Ca4RbAsO3 (space group #187), +1.6% uniaxial strain along [0001], other dimensions held / PBE (remark: without LO-TO splitting) / highest zone-center phonon: 481 cm-1